DFT results

At the DD-PBE0 on HSE06 geometries level, a vacancy on the Ga sublattice in wurtzite gallium nitride (P63mc) (charge -1, spin 1, about Cs symmetry, nucleus: Ga with 4 N at 1.87 to 2.01 Å, 4.68 Å from the atom with the most spin) shows a ⁶⁹Ga quadrupole coupling constant of -27.0 MHz and a site spin magnetisation (Voronoi-cell integration) of 0.001 electrons.